Computed values

formula & space group & functional & result \\
\hline
Co2CrV3(PO4)6 & P1 & r2SCAN+U & EFG V_zz (Cr) 0.61 ×10²¹ V/m²; electric field gradient asymmetry η at the chromium nucleus 0.35; Cr NQCC (absolute value) 2.21 MHz; highest Cr NQR frequency 1.13 MHz \\
MgPd4Al3 & P4/mmm & r²SCAN & EFG V_zz (Mg) -0.15 ×10²¹ V/m²; electric field gradient asymmetry η at the magnesium nucleus 0.00; Mg NQCC (absolute value) 0.703 MHz; highest Mg NQR frequency 0.211 MHz; EFG V_zz (Pd) -0.55 ×10²¹ V/m²; electric field gradient asymmetry η at the palladium nucleus 0.58 \\
Zn4PtRhLa2 & Amm2 & r²SCAN & EFG V_zz (Rh) 15.8 ×10²¹ V/m²; electric field gradient asymmetry η at the rhodium nucleus 0.60 \\
Ag2SrBSe4 & I222 & r²SCAN & EFG V_zz (Ag) 7.19 ×10²¹ V/m²; electric field gradient asymmetry η at the silver nucleus 0.79; EFG V_zz (Sr) -2.62 ×10²¹ V/m²; electric field gradient asymmetry η at the strontium nucleus 0.08; Sr NQCC (absolute value) 19.3 MHz; highest Sr NQR frequency 3.22 MHz \\
WTl6Cl12 & R-3 & r2SCAN+rVV10 & EFG V_zz (Tl) 10.2 ×10²¹ V/m²; electric field gradient asymmetry η at the thallium nucleus 0.53; EFG V_zz (W) 2.02 ×10²¹ V/m²; electric field gradient asymmetry η at the tungsten nucleus 0.00 \\
Sc2FeAl8 & P4/mmm & r²SCAN & EFG V_zz (Sc) -0.46 ×10²¹ V/m²; electric field gradient asymmetry η at the scandium nucleus 0.00; Sc NQCC (absolute value) 2.44 MHz; highest Sc NQR frequency 0.523 MHz; EFG V_zz (Fe) 1.68 ×10²¹ V/m²; electric field gradient asymmetry η at the iron nucleus 0.00 \\
AlGa4Ba2 & P21/m & r²SCAN & EFG V_zz (Al) -1.09 ×10²¹ V/m²; electric field gradient asymmetry η at the aluminum nucleus 0.18; Al NQCC (absolute value) 3.86 MHz; highest Al NQR frequency 1.15 MHz \\
CoC4O4·6H2O & P21/c & r2SCAN+U+rVV10 & EFG V_zz (Co) 10.4 ×10²¹ V/m²; electric field gradient asymmetry η at the cobalt nucleus 0.33; Co NQCC (absolute value) 106 MHz; highest Co NQR frequency 22.4 MHz \\
Ca2ScIrO6 & C2/m & r²SCAN & EFG V_zz (Ca) -2.37 ×10²¹ V/m²; electric field gradient asymmetry η at the calcium nucleus 0.40; Ca NQCC (absolute value) 2.34 MHz; highest Ca NQR frequency 0.492 MHz; EFG V_zz (Sc) -1.05 ×10²¹ V/m²; electric field gradient asymmetry η at the scandium nucleus 0.68 \\
YGe2 & Cmcm & r²SCAN & EFG V_zz (Y) -1.95 ×10²¹ V/m²; electric field gradient asymmetry η at the yttrium nucleus 0.47 \\
CuPtCa3 & Pmmn & r²SCAN & EFG V_zz (Cu) 3.53 ×10²¹ V/m²; electric field gradient asymmetry η at the copper nucleus 0.76; Cu NQCC (absolute value) 18.8 MHz; highest Cu NQR frequency 10.2 MHz \\
AlPtZr & P-62m & r²SCAN & EFG V_zz (Zr) 5.98 ×10²¹ V/m²; electric field gradient asymmetry η at the zirconium nucleus 0.65; Zr NQCC (absolute value) 25.4 MHz; highest Zr NQR frequency 7.13 MHz; EFG V_zz (Al) 0.59 ×10²¹ V/m²; electric field gradient asymmetry η at the aluminum nucleus 0.70 \\
BaLaInS4 & P21/m & r2SCAN+rVV10 & EFG V_zz (Ba) -7.33 ×10²¹ V/m²; electric field gradient asymmetry η at the barium nucleus 0.28; Ba NQCC (absolute value) 41.8 MHz; highest Ba NQR frequency 21.2 MHz; EFG V_zz (La) -11.4 ×10²¹ V/m²; electric field gradient asymmetry η at the lanthanum nucleus 0.97 \\
Ca2PdZn4Ge3 & P-4m2 & r²SCAN & EFG V_zz (Ca) -1.11 ×10²¹ V/m²; electric field gradient asymmetry η at the calcium nucleus 0.59; Ca NQCC (absolute value) 1.09 MHz; highest Ca NQR frequency 0.226 MHz \\
BiFe2CmO6 & Pmc21 & r2SCAN+U & EFG V_zz (Bi) -15.7 ×10²¹ V/m²; electric field gradient asymmetry η at the bismuth nucleus 0.05; Bi NQCC (absolute value) 160 MHz; highest Bi NQR frequency 26.7 MHz; EFG V_zz (Fe) 0.58 ×10²¹ V/m²; electric field gradient asymmetry η at the iron nucleus 0.75 \\
In12Ga2Sn5 & C2/m & r²SCAN & EFG V_zz (Ga) 3.20 ×10²¹ V/m²; electric field gradient asymmetry η at the gallium nucleus 0.52; Ga NQCC (absolute value) 13.2 MHz; highest Ga NQR frequency 6.89 MHz \\